Computed values

| Formula | Case | Functional | Remark | RA_doped − RA_clean [fΩ m²] | ASR (area-specific resistance) [fΩ m²] | Mean reflection coefficient for electrons [%] | Specific Landauer conductance (per unit area) [×10¹⁵ S/m²] |
|---|---|---|---|---|---|---|---|
| B-decorated bcc Mo Σ11(332)[1-10] symmetric tilt GB | interstitial, 1.07 solute atoms/nm² | LAK + Landauer transport | the same calculation in r2SCAN missed its lab check on pure metals' clean boundaries; may not be converged | -0.010 | 0.947 | 52.3 | 0.5523 |